Relaxed structures from a DFT study of P on N's site at the perfect basal screw dislocation in GaN (P63mc)

They can include metastable forms and reference structures, such as a clean host or a free molecule. Learned potentials proposed many of the starting structures, and made any amorphous part.

The defect in the dipole's cell (Ga288N287P, charge -2), relaxed in r2SCAN:
576
Lattice="16.6421 -15.5336 1.5917 16.5744 15.5336 -1.592 0 0 12.7345" pbc="T T T"
N 23.259 7.476 -0.665
Ga 23.247 5.536 -0.555
Ga 10.366 8.076 -0.628
N 12.207 7.446 -0.474
Ga 21.421 8.107 -0.505
N 21.43 10.055 -0.49
Ga 12.21 10.664 -0.492
N 21.412 4.889 -0.388
Ga 12.218 5.497 -0.415
N 17.736 7.461 -0.401
Ga 15.896 8.092 -0.397
N 15.901 10.041 -0.403
Ga 17.739 10.683 -0.396
N 15.9 4.866 -0.309
Ga 17.735 5.512 -0.315
N 17.737 12.632 -0.323
Ga 15.9 13.266 -0.301
N 12.204 2.263 -0.18
Ga 21.351 2.939 -0.199
N 17.712 2.277 -0.12
Ga 15.883 2.916 -0.137
N 15.925 -0.316 0.141
Ga 17.752 0.33 0.119
N 21.438 -0.317 0.212
Ga 12.238 0.318 0.182
N 3.864 2.275 0.204
Ga 29.793 2.917 0.214
N 17.767 -2.901 0.326
Ga 15.928 -2.264 0.301
Ga 23.248 0.348 0.295
N 12.245 -2.916 0.392
Ga 21.459 -2.268 0.42
N 10.429 -0.324 0.378
N 25.999 2.254 0.439
Ga 10.411 -2.266 0.534
N 23.295 -2.895 0.625
Ga 7.611 2.899 0.558
N 7.613 4.851 0.61
N 10.404 -5.5 0.655
Ga 23.307 -4.849 0.652
Ga 26.042 5.518 0.659
N 27.014 -5.507 0.935
Ga 6.7 -4.845 0.942
N 9.43 7.439 0.948
Ga 24.198 8.105 0.903
N 6.69 -2.892 0.965
Ga 27.02 -2.269 1.043
N 24.215 4.873 1.006
Ga 9.442 5.486 0.964
Ga 24.217 2.917 1.092
N 20.495 7.47 1.103
Ga 13.134 8.085 1.124
N 13.139 10.033 1.105
Ga 20.503 10.686 1.119
N 28.854 -2.923 1.195
Ga 4.855 -2.268 1.175
N 27.039 -0.325 1.178
N 9.393 2.247 1.245
N 13.146 4.859 1.201
Ga 20.49 5.523 1.207
N 14.974 7.454 1.195
Ga 18.657 8.1 1.184
N 18.662 10.049 1.188
Ga 14.975 10.675 1.19
Ga 6.647 0.351 1.313
N 18.656 4.875 1.284
Ga 14.979 5.503 1.269
N 14.977 12.624 1.273
Ga 18.661 13.27 1.277
N 4.838 -0.318 1.389
Ga 28.849 0.319 1.397
N 20.447 2.277 1.423
Ga 13.131 2.912 1.403
N 32.544 -0.32 1.45
Ga 1.155 0.329 1.478
N 14.964 2.272 1.469
Ga 18.629 2.925 1.453
N 15.037 -13.266 1.73
Ga 18.687 -12.611 1.747
N 18.679 -0.315 1.737
Ga 14.997 0.324 1.715
N 13.174 -0.321 1.79
Ga 20.504 0.339 1.758
N 28.826 2.268 1.776
Ga 4.8 2.925 1.836
N 18.701 -10.66 1.909
Ga 15.026 -10.023 1.921
N 15.008 -2.905 1.909
Ga 18.69 -2.264 1.91
N 13.193 -10.666 1.989
Ga 20.538 -10.021 1.996
N 15.013 -8.074 1.993
Ga 18.697 -7.436 2.007
N 18.697 -5.486 1.999
Ga 15.01 -4.853 1.994
N 20.527 -2.901 2.012
Ga 13.169 -2.269 1.956
N 24.287 -0.308 2.02
Ga 9.444 0.32 1.961
N 6.592 2.242 2.022
Ga 26.997 2.92 1.986
N 20.535 -8.072 2.093
Ga 13.172 -7.437 2.063
N 13.173 -5.491 2.077
Ga 20.538 -4.853 2.071
N 9.459 -8.07 2.246
N 9.464 -2.904 2.167
Ga 24.246 -2.255 2.225
N 27.003 4.867 2.196
Ga 6.665 5.486 2.19
Ga 24.236 -7.452 2.298
N 24.242 -5.496 2.263
Ga 9.473 -4.852 2.261
N 7.633 -5.479 2.517
Ga 26.08 -4.859 2.509
Ga 7.64 -2.254 2.546
N 23.264 7.452 2.513
N 26.07 -2.908 2.593
N 10.388 4.85 2.596
Ga 23.268 5.498 2.611
Ga 10.365 8.078 2.552
N 12.206 7.448 2.707
Ga 21.429 8.098 2.679
N 21.434 10.05 2.694
Ga 12.21 10.667 2.69
N 3.922 -2.898 2.768
Ga 29.78 -2.272 2.811
N 7.686 -0.312 2.755
Ga 26.054 0.328 2.773
N 23.197 2.249 2.795
Ga 10.374 2.905 2.834
N 21.425 4.881 2.792
Ga 12.217 5.498 2.767
N 17.735 7.461 2.782
Ga 15.896 8.093 2.787
N 15.9 10.042 2.78
Ga 17.739 10.683 2.788
N 15.901 4.866 2.875
Ga 17.735 5.511 2.87
N 17.737 12.632 2.86
Ga 15.899 13.267 2.88
N 2.081 -0.315 3.044
N 29.791 -0.324 2.971
Ga 3.907 0.34 3.029
N 12.202 2.263 3.003
Ga 15.885 2.916 3.047
Ga 21.4 2.928 2.965
Ga 31.615 0.322 3.056
N 17.715 2.276 3.063
N 17.775 -13.259 3.321
Ga 15.951 -12.615 3.331
N 15.925 -0.316 3.325
Ga 17.752 0.329 3.304
N 21.444 -0.319 3.394
Ga 12.237 0.318 3.366
N 3.869 2.275 3.389
Ga 29.767 2.917 3.368
N 15.948 -10.665 3.497
Ga 17.782 -10.021 3.508
N 17.767 -2.901 3.509
Ga 15.928 -2.265 3.485
Ga 23.255 0.351 3.472
N 25.997 2.248 3.53
N 21.465 -10.657 3.589
Ga 12.26 -10.024 3.604
N 17.775 -8.072 3.592
Ga 15.936 -7.437 3.584
N 15.935 -5.488 3.587
Ga 17.773 -4.851 3.582
N 12.246 -2.913 3.575
Ga 21.461 -2.27 3.602
N 10.429 -0.323 3.562
N 12.243 -8.074 3.661
Ga 21.467 -7.443 3.699
N 21.469 -5.491 3.678
Ga 12.245 -4.858 3.675
Ga 10.411 -2.265 3.718
Ga 7.611 2.9 3.742
Ga 10.402 -7.438 3.819
N 10.406 -5.49 3.841
Ga 23.308 -4.851 3.832
N 23.297 -2.897 3.804
N 7.613 4.852 3.794
Ga 26.052 5.505 3.823
N 23.302 -8.094 3.867
N 27.014 -5.505 4.112
Ga 6.699 -4.84 4.13
Ga 9.443 5.486 4.148
N 9.431 7.44 4.131
Ga 24.2 8.093 4.081
N 6.689 -2.889 4.151
Ga 27.021 -2.27 4.22
N 24.224 4.857 4.188
Ga 24.223 2.902 4.263
N 20.497 7.463 4.284
Ga 13.133 8.083 4.305
N 13.14 10.031 4.286
Ga 20.504 10.684 4.302
N 28.855 -2.92 4.377
Ga 4.854 -2.266 4.361
N 27.044 -0.327 4.354
N 9.393 2.248 4.429
N 13.144 4.859 4.383
Ga 20.499 5.514 4.385
N 14.974 7.453 4.378
Ga 18.659 8.098 4.366
N 18.663 10.048 4.371
Ga 14.976 10.675 4.372
Ga 6.647 0.352 4.497
N 18.661 4.873 4.466
Ga 14.977 5.503 4.451
N 14.979 12.624 4.456
Ga 18.659 13.27 4.46
N 4.838 -0.318 4.575
N 32.543 -0.318 4.63
Ga 28.854 0.317 4.574
N 14.96 2.271 4.649
N 20.468 2.276 4.592
Ga 13.129 2.912 4.585
Ga 18.643 2.922 4.63
Ga 1.155 0.329 4.66
N 15.021 -13.262 4.901
Ga 18.693 -12.61 4.932
N 18.683 -0.315 4.919
Ga 14.996 0.323 4.898
Ga 20.509 0.339 4.939
N 28.835 2.265 4.939
N 13.174 -0.321 4.973
Ga 4.799 2.925 5.022
N 18.704 -10.659 5.093
Ga 15.025 -10.024 5.102
N 15.008 -2.906 5.092
Ga 13.169 -2.268 5.14
Ga 18.691 -2.265 5.093
Ga 9.444 0.321 5.145
Ga 27.008 2.919 5.074
N 13.193 -10.668 5.167
Ga 20.54 -10.021 5.18
N 15.013 -8.075 5.176
Ga 13.173 -7.439 5.245
Ga 18.698 -7.436 5.19
N 18.697 -5.487 5.182
Ga 15.011 -4.854 5.178
N 20.527 -2.904 5.192
N 24.291 -0.316 5.197
N 6.591 2.243 5.208
N 20.535 -8.073 5.276
N 13.174 -5.492 5.26
Ga 20.538 -4.855 5.253
N 9.464 -8.078 5.424
N 24.241 -5.505 5.443
Ga 9.471 -4.85 5.446
N 9.463 -2.902 5.351
Ga 24.246 -2.262 5.406
N 27.01 4.863 5.361
Ga 6.665 5.485 5.376
Ga 24.235 -7.458 5.48
N 7.633 -5.487 5.698
Ga 26.077 -4.87 5.687
Ga 7.64 -2.251 5.731
N 23.265 7.446 5.692
Ga 10.365 8.077 5.736
N 26.068 -2.923 5.765
N 10.388 4.85 5.78
Ga 23.271 5.489 5.789
N 7.686 -0.311 5.939
Ga 26.061 0.326 5.938
N 12.206 7.448 5.891
Ga 21.429 8.095 5.86
N 21.434 10.047 5.877
Ga 12.215 10.656 5.874
N 3.921 -2.899 5.952
Ga 29.784 -2.274 5.993
N 23.206 2.245 5.989
Ga 10.374 2.905 6.018
N 21.427 4.877 5.975
Ga 12.217 5.497 5.951
Ga 17.733 5.511 6.048
N 17.734 7.46 5.964
Ga 15.895 8.092 5.969
N 15.9 10.042 5.963
Ga 17.738 10.683 5.971
N 17.735 12.632 6.044
Ga 21.404 2.923 6.146
N 15.899 4.865 6.056
Ga 15.897 13.267 6.065
N 2.078 -0.314 6.229
N 29.794 -0.325 6.151
Ga 3.904 0.341 6.214
Ga 31.618 0.321 6.238
N 12.202 2.263 6.187
N 17.708 2.273 6.233
Ga 15.881 2.916 6.224
N 17.772 -13.258 6.5
Ga 15.948 -12.615 6.504
N 15.925 -0.317 6.507
Ga 17.753 0.328 6.485
Ga 29.789 2.919 6.527
N 21.444 -0.324 6.575
Ga 12.237 0.318 6.55
Ga 23.256 0.341 6.65
N 3.863 2.276 6.574
N 26.018 2.25 6.617
N 15.949 -10.665 6.677
Ga 17.783 -10.022 6.69
N 17.768 -2.902 6.692
Ga 15.929 -2.265 6.668
N 10.429 -0.323 6.746
N 21.464 -10.657 6.774
Ga 12.263 -10.023 6.782
N 12.245 -8.073 6.844
N 17.775 -8.072 6.775
Ga 15.937 -7.437 6.767
N 15.935 -5.488 6.771
Ga 17.774 -4.851 6.766
N 12.246 -2.913 6.758
Ga 21.459 -2.275 6.784
Ga 21.464 -7.447 6.883
N 21.464 -5.497 6.861
Ga 12.246 -4.858 6.857
Ga 10.411 -2.265 6.902
Ga 7.611 2.9 6.926
Ga 10.403 -7.437 6.997
N 10.407 -5.489 7.023
Ga 23.304 -4.867 7.011
N 23.29 -2.919 6.976
N 7.613 4.852 6.978
Ga 26.049 5.52 6.988
N 23.302 -8.093 7.053
N 27.014 -5.504 7.297
Ga 6.699 -4.842 7.31
N 6.689 -2.89 7.333
Ga 9.442 5.486 7.332
N 9.431 7.44 7.315
Ga 24.197 8.097 7.258
Ga 27.029 -2.315 7.385
N 24.227 4.861 7.373
Ga 4.854 -2.267 7.543
N 27.059 -0.378 7.497
Ga 24.239 2.906 7.458
N 20.494 7.465 7.465
Ga 13.135 8.079 7.49
Ga 18.657 8.098 7.548
N 13.142 10.025 7.471
Ga 20.503 10.683 7.483
N 28.865 -2.933 7.559
N 9.393 2.248 7.613
N 13.145 4.859 7.567
N 18.652 4.874 7.645
Ga 14.979 5.502 7.635
Ga 20.489 5.517 7.561
N 14.976 7.451 7.561
N 18.662 10.048 7.554
Ga 14.976 10.675 7.556
N 14.976 12.624 7.64
Ga 18.659 13.27 7.643
Ga 6.646 0.352 7.681
N 20.429 2.268 7.75
N 4.837 -0.318 7.757
N 32.537 -0.317 7.818
Ga 1.15 0.33 7.845
Ga 28.856 0.31 7.754
N 14.963 2.271 7.833
Ga 13.131 2.912 7.769
Ga 18.62 2.923 7.802
N 15.033 -13.264 8.076
Ga 18.685 -12.611 8.117
N 18.68 -0.317 8.102
Ga 14.997 0.323 8.082
Ga 20.508 0.334 8.12
N 28.873 2.26 8.099
Ga 27.09 2.97 8.099
N 13.174 -0.321 8.157
Ga 4.798 2.925 8.205
N 13.198 -10.667 8.344
N 18.7 -10.66 8.277
Ga 15.029 -10.023 8.282
N 15.009 -2.905 8.276
Ga 13.169 -2.269 8.324
Ga 18.691 -2.266 8.277
Ga 9.443 0.32 8.328
Ga 20.537 -10.023 8.365
N 15.015 -8.074 8.358
Ga 13.175 -7.434 8.425
Ga 18.697 -7.437 8.375
N 13.175 -5.489 8.442
N 18.697 -5.487 8.366
Ga 15.011 -4.853 8.361
Ga 20.539 -4.856 8.438
N 20.529 -2.905 8.378
N 24.252 -0.373 8.369
N 6.59 2.242 8.391
N 20.534 -8.074 8.461
N 9.463 -2.906 8.535
N 27.029 4.896 8.511
N 9.461 -8.068 8.6
N 24.239 -5.499 8.632
Ga 9.472 -4.854 8.63
Ga 24.221 -2.304 8.585
Ga 6.664 5.485 8.559
Ga 24.235 -7.455 8.666
N 7.632 -5.485 8.88
Ga 26.079 -4.869 8.877
Ga 7.64 -2.254 8.914
N 23.259 7.457 8.87
Ga 10.365 8.076 8.921
N 26.072 -2.915 8.957
N 10.388 4.85 8.964
Ga 23.25 5.506 8.962
Ga 21.424 8.1 9.042
N 3.921 -2.899 9.134
N 7.686 -0.312 9.122
Ga 26.063 0.083 9.08
Ga 12.218 5.497 9.136
N 12.207 7.448 9.076
N 17.735 7.461 9.148
N 15.899 10.041 9.147
N 21.431 10.05 9.06
Ga 12.218 10.649 9.06
Ga 29.779 -2.276 9.181
N 23.1 2.237 9.156
Ga 10.375 2.905 9.202
N 15.9 4.865 9.241
N 21.407 4.881 9.152
Ga 17.734 5.511 9.233
Ga 15.896 8.092 9.153
Ga 17.738 10.683 9.154
N 17.735 12.632 9.227
Ga 15.897 13.267 9.248
N 29.78 -0.323 9.342
Ga 21.328 2.927 9.308
N 2.078 -0.314 9.411
Ga 3.903 0.341 9.397
Ga 31.606 0.325 9.426
N 12.203 2.263 9.371
N 17.713 2.276 9.424
Ga 15.883 2.915 9.411
N 17.762 -13.258 9.687
Ga 15.932 -12.616 9.696
N 15.925 -0.316 9.691
Ga 12.238 0.318 9.733
Ga 17.753 0.329 9.668
Ga 29.74 2.916 9.749
N 21.441 -0.323 9.762
Ga 23.26 0.353 9.825
N 3.862 2.276 9.756
N 15.943 -10.666 9.864
Ga 17.778 -10.023 9.875
Ga 17.773 -4.851 9.95
N 12.245 -2.916 9.942
N 17.768 -2.902 9.877
Ga 15.929 -2.264 9.852
N 10.429 -0.324 9.929
P 25.936 2.222 9.893
N 21.463 -10.657 9.958
Ga 12.277 -10.006 9.961
N 12.252 -8.062 10.027
N 17.774 -8.073 9.96
Ga 15.935 -7.438 9.952
N 15.935 -5.489 9.955
N 21.466 -5.494 10.047
Ga 12.243 -4.862 10.041
Ga 21.457 -2.269 9.972
Ga 21.465 -7.445 10.067
Ga 10.411 -2.266 10.086
Ga 7.611 2.9 10.11
N 23.301 -8.094 10.237
Ga 10.399 -7.453 10.186
N 10.405 -5.499 10.209
Ga 23.305 -4.86 10.207
N 23.292 -2.907 10.183
N 7.613 4.852 10.161
Ga 26.044 5.456 10.184
Ga 24.201 8.083 10.443
N 27.014 -5.505 10.485
Ga 6.699 -4.846 10.495
N 6.689 -2.892 10.517
Ga 9.443 5.486 10.516
N 9.431 7.44 10.5
Ga 27.038 -2.327 10.616
N 24.166 4.912 10.569
N 28.874 -2.945 10.748
Ga 4.855 -2.268 10.726
Ga 23.952 2.985 10.713
Ga 20.49 5.52 10.75
N 14.976 7.452 10.746
N 20.496 7.468 10.651
Ga 13.135 8.08 10.677
Ga 18.657 8.099 10.733
N 13.142 10.027 10.661
N 18.661 10.048 10.738
Ga 14.977 10.674 10.741
Ga 20.502 10.686 10.667
N 27.06 -0.405 10.752
N 9.393 2.248 10.796
N 13.146 4.859 10.751
N 18.654 4.875 10.832
Ga 14.979 5.502 10.819
N 14.98 12.622 10.826
Ga 18.659 13.271 10.827
N 4.838 -0.318 10.94
Ga 6.646 0.352 10.864
N 32.537 -0.317 10.999
Ga 1.15 0.33 11.027
Ga 28.844 0.309 10.959
N 14.964 2.271 11.018
N 20.443 2.28 10.967
Ga 13.131 2.912 10.953
Ga 18.624 2.924 10.999
N 15.004 -13.26 11.271
Ga 18.684 -12.611 11.299
N 13.174 -0.322 11.34
N 18.68 -0.314 11.287
Ga 14.997 0.323 11.266
Ga 20.507 0.34 11.303
N 28.866 2.261 11.365
Ga 4.798 2.925 11.387
N 13.182 -10.667 11.536
N 18.7 -10.66 11.461
Ga 15.02 -10.028 11.47
Ga 20.537 -10.022 11.548
N 15.013 -8.077 11.544
Ga 15.011 -4.852 11.545
N 15.009 -2.905 11.459
Ga 13.169 -2.27 11.507
Ga 18.69 -2.264 11.461
Ga 9.444 0.32 11.512
N 20.534 -8.073 11.645
Ga 13.175 -7.433 11.612
Ga 18.697 -7.437 11.559
N 13.175 -5.488 11.628
N 18.697 -5.487 11.55
Ga 20.538 -4.854 11.622
N 20.526 -2.903 11.564
N 24.281 -0.309 11.58
N 6.591 2.242 11.574
N 9.463 -2.906 11.719
Ga 27.075 2.975 11.695
Ga 6.665 5.486 11.743
N 9.462 -8.108 11.788
N 24.238 -5.503 11.818
Ga 9.471 -4.855 11.812
Ga 24.246 -2.257 11.779
N 27.008 4.905 11.771
Ga 24.234 -7.457 11.851
N 7.634 -5.493 12.064
Ga 26.075 -4.874 12.068
Ga 7.64 -2.254 12.097
N 10.389 4.85 12.148
N 26.063 -2.929 12.158
N 3.921 -2.898 12.318
N 7.686 -0.312 12.305
Ga 26.053 0.323 12.32
Ga 29.784 -2.278 12.367
N 23.142 2.265 12.392
Ga 10.376 2.905 12.386
N 29.793 -0.33 12.531
N 2.078 -0.314 12.594
Ga 3.905 0.34 12.58
Ga 31.615 0.32 12.611
N 17.763 -13.258 12.868
Ga 15.934 -12.617 12.876
N 15.942 -10.666 13.048
N 21.464 -10.657 13.141
Ga 17.778 -10.023 13.058
N 17.773 -8.073 13.143
Ga 15.935 -7.438 13.135
N 15.935 -5.489 13.138
Ga 17.773 -4.851 13.133
Ga 12.27 -10.01 13.157
N 12.247 -8.067 13.211
N 21.468 -5.49 13.23
Ga 12.242 -4.862 13.225
Ga 21.466 -7.443 13.251
N 23.301 -8.093 13.421
Ga 10.396 -7.453 13.363
